Calculated properties

Compound & System & Theory & Remark & Work function [eV] \\
\hline
Mn2Ga2Se5 & 2D sheet & r2SCAN+rVV10 & not the ground state & 4.06 \\